MS1 run on Cs2PdH6 [Fm-3m, cubic] finished: formation enthalpy = -0.31 eV per atom